When an O atom (neighbours Ga at 1.82 Å (which has 4 O), Ga at 1.92 Å (5 O), Ga at 1.98 Å (5 O)) in a-Ga-Zn-O (cation ratio Ga:Zn = 5:1) (defect-free, melt-quenched sample 6, broadened by 1 eV, energy scale aligned to the experimental peak of ZnO) is calculated with r2SCAN with a full core hole (remark: such values missed their lab check; a learned potential made the glass), the onset energy of the oxygen K-edge NEXAFS spectrum at the 0.25 Mb level is 532.60 eV, the center of mass of the O K-edge XAS spectrum between 528 and 548 eV is 538.83 eV, the E_peak (O K-edge XAS, peak 1 of 3) is 534.3 eV, the energy of the 2nd of 3 maxima in the oxygen K-edge X-ray absorption spectrum is 539.5 eV and the O K-edge XAS peak energy E_peak (3rd of 3) is 542.9 eV.

We ran harmonic transition-state theory on r2SCAN+rVV10//rev-vdW-DF2 on the reaction Ni(iPr-amd)2* → Ni(CH3CH(CH3)NC(CH3)NC(CH3)CH3)(iPr-amd)* + H* on Al/Ni-terminated NiAl(110) precovered with 8.5 H per nm² (1.64 nm² cell, iPr-amd: N,N'-diisopropylacetamidinate) (remark: the same calculation in rev-vdW-DF2 missed its lab check on clean surfaces' barriers; the barrier may be far too high, as the path may not begin at the reactant's lowest pose; the surface itself rearranges; any barrier to entering the layer is left out; may be too fast, as any rise to the separated fragments isn't counted) and found that its log10 of the reactive sticking coefficient at 300 °C, neglecting site blocking by the layer is -2.5.

We ran rev-vdW-DF2 on the band of the symmetric N-H stretch of hydrogen-bonded NH2 bonded to Si (4 modes per cell) at the reacting site before the step N-H* + Hf(NMe2)4 → N-Hf(NMe2)3* + HNMe2 on β-Si3N4(10-10) surface terminated with 4.5 NH2 and 4.5 NH per nm² (simulation cell of 1.3 nm²) and found that its average length of the bonds undergoing the stretching vibration is 1.027 Å.

We ran r2SCAN ΔSCF on a Zn atom (with a share of the trapped electrons; neighbours O at 2.00, 2.02 and 2.03 Å; nearest metal Ga at 2.46 Å; 1.57 Å from the defect) at an O vacancy (charge 0; the missing O was bonded to 1 In, 1 Ga and 1 Zn; nearest metals Ga at 1.4 Å, Zn at 1.6 Å, In at 2.1 Å, Zn at 3.3 Å and Zn at 3.4 Å) in amorphous phase of In-Ga-Zn-O with 5:1:3 cation stoichiometry (remark: not checked against measurements; a learned potential made the glass) and found that its ΔE_B(Zn 2p) with respect to the pristine-film Zn average is 0.02 eV.

We ran LC-ωPBE-D3(BJ)/SMD//B3LYP-D4 on aqueous Si-O scission with NH2O⁻ as the etching species (Si(OSiH3)2(OH)-OSiH3 cluster for SiO2) (3 extra explicit H2O, [etchant] = 1 M, associative pathway) (remark: this method missed its lab check) and found that its Gibbs free energy change from the separated reactants to the second intermediate, an adduct, at 25 °C is 22.2 kJ/mol.

We ran LAK on r2SCAN geometries on ZnSe (F-43m) with P on 6.25% of the Se sites (1.4×10²¹ cm⁻³) (periodic array of neutral dopants, at the undoped r2SCAN lattice, no spin-orbit coupling) (remark: not checked against measurements) and found that its number of valence-band holes per acceptor is 1.

When SiH2Cl2 adsorbed on Ru/Si-terminated CsCl-type RuSi(110) precovered with 6.2 CO per nm² (A = 0.97 nm²) is calculated with rev-vdW-DF2 (remark: this method missed its lab check on clean surfaces), the E_ads (negative if bound) is -1.13 eV.

When the fifth intermediate in the aqueous cleavage of the Si-O bond of Si(NH2)2(OH)-OSiH3 (a cluster model of silicon oxynitride) by H3PO4 with H3O⁺ (3 further explicit waters, etchant at 1 mol/L, its parts already together, associative path; at this point: adduct) is calculated with B3LYP-D4/C-PCM, the Si–O distance to the leaving group is 1.712 Å.

When the surface dissociation step CH2C(CH)O* + * → CHC(CH)O* + H* on Al/Ru-terminated RuAl(110) is calculated with rev-vdW-DF2 (remark: this method missed its lab check), the intrinsic activation energy of the surface step, from the adsorbed reactant is 1.07 eV.

We ran transition-state theory on rev-vdW-DF2//r2SCAN+rVV10 on the ligand transfer F* + AlCl2(CH3) → Cl* + AlFCl(CH3), which hands Cl to a top Sn atom (originally bonded to 6 F) on SnF4(001) (1.65 nm² cell) (remark: r2SCAN+rVV10 missed its lab check on barriers; a higher saddle may lie on the way; the products lie above the transition state) and found that its log10 of the unimolecular rate constant in s⁻¹ at 150 °C, adsorbed state to transition state is 8.3, its log10 of the unimolecular rate constant in s⁻¹ at 250 °C, adsorbed state to transition state is 9.1 and its log10 of the unimolecular rate constant in s⁻¹ at 350 °C, adsorbed state to transition state is 9.7.

When the reaction TiCp2* → Ti(Cp)* + (Cp)* on Si-terminated C49-TiSi2(021) (axes a < c < b) is calculated with rev-vdW-DF2 (remark: this method missed its lab check; the surface itself rearranges), the intrinsic activation energy of the surface step, from the adsorbed reactant is 0.79 eV.

When the gas-phase oxidative addition RuCl4 + N2H4 → Ru(NH2)2Cl4 is calculated with ωB97X-D3(BJ) (remark: spin-contaminated; a species has a lower, rearranged form; the path may end in a higher isomer of the product), the Hirshfeld charge of the ruthenium atom in the product is 0.56 e.

We ran optB88-vdW//rev-vdW-DF2 on H transfer to the surface, Mo((CH3)3CN)2(N(CH3)2)2* → Mo((CH3)3CN)2(CH3NCH2)(N(CH3)2)* + H*, on the (110) surface of molybdenum carrying 5.7 preadsorbed CH3 per nm² (A = 1.75 nm²) (remark: the same calculation in rev-vdW-DF2 missed its lab check on clean surfaces' barriers; getting through the layer probably has a higher barrier) and found that its intrinsic activation energy of the surface step, from the adsorbed reactant is 1.07 eV and its TS energy vs. gas-phase reactant is -0.06 eV.

When the reaction Zr(CF3COO)* + F* + CF3COOH(g) → Zr(CF3COO)2* + HF(g) at the added Zr atom (originally bonded to 6 F) on β-ZrF4(100) with one extra ZrF4 unit (cell area 1.54 nm²) is calculated with r2SCAN+rVV10 (remark: not checked against measurements), the reaction energy of the ligand's uptake is -0.57 eV.

We ran PBEsol ΔSCF on r2SCAN geometries on the In_Hf–S_O pair in monoclinic HfO2 in P2_1/c, #14 (charge +1, on the O site with 3 Hf at 2.04 to 2.14 Å, atom: S with 1 O at 1.71 Å, 1 In at 2.42 Å and 4 Hf at 2.51 to 3.32 Å, part of the defect) (remark: such values missed their lab check, which had only other elements) and found that its ΔE_B(S 2p) relative to S_O (q = 0) is 2.73 eV.

We ran DFT (r2SCAN) on an extra Sb atom in amorphous SiBCN with 8% H (charge +1, Fermi level at mid-gap, mean over cells' lowest sites) (remark: not checked against measurements; the glass is a bond-switching model; the guest binds to a flaw of the glass in some cells; the glass settled further in some cells; charge or spin leaves the guest in some cells) and found that its solution energy with respect to elemental bulk Sb is 1.71 eV and its solution energy relative to a free Sb atom is -0.83 eV.